Simulation summary

Formula & Space group & Case & Method & Remark & Result \\
\hline
SiO$_{2}$/4H-SiC (polar faces, model 4) & - & O atom (bonded to 2 Si at 1.64 to 1.66 Å with an angle of 129°; 4.9 Å from the defect's centre; 1.0 Å into the amorphous SiO2 from the interface at the Si face (0001) of 4H-SiC) at a regular C-C bond with added 2 H (charge 0; 0.6 Å into the 4H-SiC from the interface at the Si face (0001) of 4H-SiC) in a stack & r2SCAN ΔSCF on HSE06 geometries & atoms' shifts narrowly missed their lab check; one small model of the interface; the named bond stays whole, and another breaks & core-level O 1s binding-energy shift (relative to the mean line inside the amorphous SiO2 without the defect) -0.75 eV \\
amorphous In-Ga-Zn-O (In:Ga:Zn = 2:1:2) & - & O atom (of a hydroxyl; neighbours Ga at 1.86 Å (which has 4 O), Zn at 2.00 Å (4 O); H at 0.975 Å; 0.97 Å from the defect) at interstitial H (charge +1; as a hydroxyl; nearest metals Ga at 2.4 Å, Zn at 2.4 Å, Ga at 2.9 Å, Zn at 3.0 Å and In at 3.3 Å) & HSE06 ΔSCF on r2SCAN geometries & a learned potential made the glass; without the cell's charged background, about 0.2 eV higher per unit of positive charge & core-level O 1s binding-energy shift (relative to its element's mean in the defect-free film) 2.21 eV \\
a-GaZnO (Ga:Zn = 1:1) & - & O atom (of a hydroxyl; neighbours Ga at 1.89 Å (which has 4 O), Ga at 2.15 Å (5 O); H at 0.999 Å; 1.0 Å from the defect) at interstitial H (charge +1; as a hydroxyl; nearest metals Ga at 2.4 Å, Zn at 2.6 Å, Zn at 2.6 Å, Ga at 2.6 Å and Zn at 2.7 Å) & r2SCAN ΔSCF & a learned potential made the glass; without the cell's charged background, about 0.2 eV higher per unit of positive charge & core-level O 1s binding-energy shift (relative to its element's mean in the defect-free film) 1.27 eV \\
orthorhombic Hf$_{0.5}$Zr$_{0.5}$O$_{2}$(100)/amorphous SiO$_{2}$ stack & - & O atom (bonded to 1 Al at 1.74 Å and 1 Zr at 1.89 Å with an angle of 127°; bonded to the added Al; 0.5 Å into the orthorhombic Hf0.5Zr0.5O2 from the interface) at an O vacancy with 2 Al in place of Hf and Zr beside it (charge 0; 1.1 Å into the orthorhombic Hf0.5Zr0.5O2 from the interface) in a stack & HSE06 ΔSCF & atoms' shifts narrowly missed their lab check; one small model of the interface; the alloy is an ordered stand-in & core-level O 1s binding-energy shift (relative to the same atom without the defect) -0.28 eV \\
HfSiO$_{4}$ & I4$_{1}$/amd & $\mathrm{Si_{Hf}}$–$\mathrm{P_{Si}}$, charge -1, atom: O with 1 P at 1.50 Å and 1 Hf at 2.19 Å, 1.5 Å from the defect & PBEsol ΔSCF on r2SCAN geometries & such values missed their lab check & core-level O 1s binding-energy shift (relative to the perfect crystal) -0.20 eV \\
HfO$_{2}$-on-SiO$_{2}$ dielectric stack on the (001) surface of silicon & - & O atom (bonded to 3 Hf at 2.03 to 2.17 Å; 5.2 Å from the defect's centre; 1.1 Å into the amorphous HfO2 from the SiO2/HfO2 interface nearest the channel's upper face) at an O vacancy (charge 0; 0.1 Å into the amorphous SiO2 from the SiO2/HfO2 interface nearest the channel's upper face) in a stack & HSE06 ΔSCF & atoms' shifts narrowly missed their lab check; one small model of the interface & core-level O 1s binding-energy shift (relative to the same atom without the defect) 0.03 eV \\
amorphous Al2O3 on amorphous InGaZn4O7 & - & O atom (bonded to 3 Al at 1.79 to 1.93 Å; 3.6 Å into the amorphous Al2O3 from the interface) in a stack & PBEsol ΔSCF on HSE06 geometries & atoms' shifts narrowly missed their lab check; one small model of the interface & core-level O 1s binding-energy shift (relative to the mean line inside the amorphous Al2O3) 0.20 eV; initial-state part of the O 1s shift (relative to the mean line inside the amorphous Al2O3) 0.31 eV; final-state (screening) part of the O 1s shift (relative to the mean line inside the amorphous Al2O3) -0.11 eV \\
bare Pd(111) & - & O atom (bonded to Ru, and to Pd of the surface; one of 3 alike) of intact adsorbed RuO4, coverage 0.95 per nm² & r2SCAN ΔSCF on r2SCAN+rVV10 geometries & not checked against measurements & core-level O 1s binding-energy shift (relative to O bonded to Ru in gaseous RuO4, after adding the adsorbate-free surface's work function) -4.49 eV; initial-state part of the O 1s shift (relative to O bonded to Ru in gaseous RuO4, after adding the adsorbate-free surface's work function) -1.01 eV; final-state (screening) part of the O 1s shift (relative to O bonded to Ru in gaseous RuO4, after adding the adsorbate-free surface's work function) -3.48 eV \\
amorphous ZrO$_{2}$ film on amorphous Al$_{2}$O$_{3}$ & - & O atom (bonded to 1 Al at 1.82 Å and 2 Zr at 2.09 to 2.11 Å; 2.4 Å from the defect's centre; at the interface) at an O vacancy (charge +1; spin moment 1 μB; 1.8 Å into the amorphous ZrO2 from the interface) in a stack & r2SCAN ΔSCF on HSE06 geometries & atoms' shifts narrowly missed their lab check; one small model of the interface; the mean of any spin-split line & core-level O 1s binding-energy shift (relative to the same atom without the defect) 0.57 eV \\
non-crystalline InGaZnO$_{4}$ formed by cooling at 270 kelvin per picosecond & - & O atom (neighbours Zn at 1.91 Å (which has 4 O), In at 2.11 Å (5 O), In at 2.15 Å (3 O); 3.48 Å from the defect) at an O vacancy with one H 4.0 Å away (charge -1; as H on metal; the missing O was bonded to 2 In and 1 Ga; the metals nearest to the vacant site are Zn at 1.7 Å, In at 2.0 Å, In at 2.5 Å, Zn at 3.0 Å and Ga at 3.5 Å) & HSE06 ΔSCF on r2SCAN geometries & not checked against measurements; a learned potential made the glass; it may ionize in a larger cell; metals trap two of the electrons, and in HSE06 such forms are almost never as stable as charge +1; without the cell's charged background, about 0.2 eV higher per unit of positive charge & core-level O 1s binding-energy shift (relative to its element's mean in the defect-free film) -1.56 eV \\
amorphous Al2O3 between Mo(110) electrodes with 6.2 more O per nm² & - & O atom (bonded to 2 Al at 1.72 to 1.86 Å and 1 La at 2.29 Å; bonded to the added La; 3.5 Å into the amorphous Al2O3 from the electrode's outer plane) at La on Al's site (2.4 Å into the amorphous Al2O3 from the electrode's outer plane) in a stack & r2SCAN ΔSCF & atoms' shifts narrowly missed their lab check; one small model of the interface; the stack has a lower, rebuilt form & core-level O 1s binding-energy shift (relative to the same atom without the defect) -0.63 eV \\
amorphous Al$_{2}$O$_{3}$ film on amorphous In$_{3}$GaZn$_{2}$O$_{8}$ & - & O atom (bonded to 3 Al at 1.76 to 1.91 Å; 2.7 Å from the defect's centre; 4.2 Å into the amorphous Al2O3 from the interface) at an O vacancy with added F (charge +1; 1.8 Å into the amorphous Al2O3 from the interface) in a stack & HSE06 ΔSCF & atoms' shifts narrowly missed their lab check; one small model of the interface; includes a wider rearrangement of the stack & core-level O 1s binding-energy shift (relative to the same atom without the defect) 0.75 eV \\
SiO2 on Si(110) & - & O atom (bonded to 2 Si at 1.61 to 1.62 Å with an angle of 165°; 2.4 Å from the defect's centre; 3.0 Å into the amorphous SiO2 from the interface) at an O vacancy (charge 0; 0.9 Å into the amorphous SiO2 from the interface) in a stack & HSE06 ΔSCF & atoms' shifts narrowly missed their lab check; one small model of the interface & core-level O 1s binding-energy shift (relative to the mean line inside the amorphous SiO2 without the defect) -0.29 eV \\
amorphous In-Ga oxide (In:Ga = 2:1) & - & O atom (neighbours Ga at 1.86 Å (which has 4 O), In at 2.11 Å (5 O), In at 2.11 Å (6 O); 2.78 Å from the defect) at an O vacancy (charge +2; the missing O was bonded to 3 In and 1 Ga; nearest metals In at 2.4 Å, Ga at 2.5 Å, In at 2.5 Å, In at 2.6 Å and Ga at 3.3 Å) & HSE06 ΔSCF on r2SCAN geometries & not checked against measurements; a learned potential made the glass; includes a lasting rearrangement of the glass; without the cell's charged background, about 0.2 eV higher per unit of positive charge & core-level O 1s binding-energy shift (relative to its element's mean in the defect-free film) 0.49 eV \\
GeO$_{2}$ layer on the (001) surface of germanium & - & O atom (bonded to 2 Ge at 1.74 to 1.78 Å with an angle of 140°; 3.7 Å from the defect's centre; 1.8 Å into the amorphous GeO2 from the interface) at a Ge dangling bond (backed by three Ge) (charge 0; spin moment 1 μB; 0.8 Å into the Ge from the interface) in a stack & r2SCAN ΔSCF on HSE06 geometries & atoms' shifts narrowly missed their lab check; one small model of the interface; the mean of any spin-split line & core-level O 1s binding-energy shift (relative to the mean line inside the amorphous GeO2 without the defect) -0.66 eV \\
amorphous HfO$_{2}$ surface at a coverage of 6.7 F atoms per nm² & - & O atom (bonded to C, and to Hf of the surface) of intact adsorbed CO2, at a coverage of 0.84/nm² & PBEsol ΔSCF on r2SCAN+rVV10 geometries & not checked against measurements; one small patch, and a learned potential made the glass; the surface is metastable, as it has a lower form; a bond of the surface opens & core-level O 1s binding-energy shift (relative to O bonded to C in gaseous CO2) -0.20 eV \\
amorphous In-Ga-Zn-O (In:Ga:Zn = 3:2:1) & - & O atom (of a hydroxyl; neighbours Ga at 1.91 Å (which has 4 O), In at 2.34 Å (6 O); H at 0.972 Å; 0.97 Å from the defect) at an O vacancy holding two H (charge +2; as one H on metal and a hydroxyl; the missing O was bonded to 2 In and 1 Ga; nearest metals In at 2.0 Å, In at 2.1 Å, Ga at 2.8 Å, Ga at 3.0 Å and Ga at 3.4 Å) & HSE06 ΔSCF on r2SCAN geometries & a learned potential made the glass; without the cell's charged background, about 0.2 eV higher per unit of positive charge & core-level O 1s binding-energy shift (relative to its element's mean in the defect-free film) 2.03 eV \\
MgO & - & $\mathrm{Co_{Mg}}$ center, charge +1, atom: O with 1 Co at 1.99 Å and 5 Mg at 2.10 to 2.25 Å, 2.0 Å from the defect & r2SCAN ΔSCF & such values missed their lab check; the ground state's spin is unsure & core-level O 1s binding-energy shift (relative to the perfect crystal) 0.63 eV; initial-state part of the O 1s shift (relative to the perfect crystal) 1.08 eV; final-state (screening) part of the O 1s shift (relative to the perfect crystal) -0.45 eV \\
amorphous In-Ga-Zn oxide (In:Ga:Zn = 1:4:1) & - & O atom (of a hydroxyl; neighbours Ga at 1.97 Å (which has 5 O), In at 2.15 Å (6 O), Zn at 2.21 Å (5 O); H at 0.997 Å; 1.0 Å from the defect) at interstitial H (charge +1; as a hydroxyl; nearest metals Zn at 2.5 Å, Ga at 2.6 Å, In at 2.6 Å, Ga at 2.8 Å and Ga at 2.8 Å) & HSE06 ΔSCF on r2SCAN geometries & a learned potential made the glass; includes a lasting rearrangement of the glass; without the cell's charged background, about 0.2 eV higher per unit of positive charge & core-level O 1s binding-energy shift (relative to its element's mean in the defect-free film) 1.17 eV \\
ordered Hf$_{0.5}$Zr$_{0.5}$O$_{2}$ & Pc & $\mathrm{Ta_{Hf}}$–$\mathrm{Ga_{Hf}}$, polar orthorhombic phase, Hf and Zr in alternate (001) planes, charge 0, atom: O with 1 Ga at 2.06 Å, 2 Zr at 2.17 to 2.36 Å and 1 Ta at 2.21 Å, 2.1 Å from the defect & r2SCAN ΔSCF & such values missed their lab check & core-level O 1s binding-energy shift (relative to the same site in the perfect crystal) -0.16 eV; core-level O 1s binding-energy shift (relative to the mean over O's sites in the perfect crystal) 0.06 eV; initial-state part of the O 1s shift (relative to the same site in the perfect crystal) 0.08 eV; final-state (screening) part of the O 1s shift (relative to the same site in the perfect crystal) -0.24 eV \\
amorphous ZrO$_{2}$ sandwiched between two Pt(111) electrodes & - & O atom (bonded to 3 Zr at 2.04 to 2.16 Å; 4.5 Å into the amorphous ZrO2 from the electrode's outer plane) in a stack & r2SCAN ΔSCF & atoms' shifts narrowly missed their lab check; one small model of the interface; the shift's zero is unsure by a few tenths of an eV & core-level O 1s binding-energy shift (relative to the mean line 3 to 5.5 Å from the metal in the amorphous ZrO2) 0.08 eV \\
Si2N2O & Cmc21 & Cu on Si's site, charge -3, atom: O with 1 Si at 1.55 Å and 1 Cu at 2.03 Å, 2.0 Å from the defect & HSE06 ΔSCF on r2SCAN geometries & such values missed their lab check & core-level O 1s binding-energy shift (relative to the perfect crystal) -4.96 eV \\
a-InZnO (In:Zn = 1:2) & - & O atom (neighbours Zn at 1.89 Å (which has 4 O), Zn at 1.90 Å (4 O), In at 2.19 Å (5 O); 3.12 Å from the defect) at an O vacancy (charge 0; the missing O was bonded to 2 In and 2 Zn; nearest metals Zn at 1.5 Å, Zn at 1.6 Å, In at 2.3 Å, In at 2.6 Å and Zn at 2.9 Å) & r2SCAN ΔSCF & not checked against measurements; a learned potential made the glass & core-level O 1s binding-energy shift (relative to its element's mean in the defect-free film) -0.02 eV \\
O-precovered Ru(0001) (0.25 ML, hcp sites, 2×2) & - & O atom (bonded to P, and to Ru of the surface) of intact adsorbed BuPO3H2, at a coverage of 0.57/nm² & RPBE ΔSCF on r2SCAN+rVV10 geometries & not checked against measurements & core-level O 1s binding-energy shift (relative to O bonded to P in gaseous BuPO3H2, after adding the adsorbate-free surface's work function) -0.51 eV \\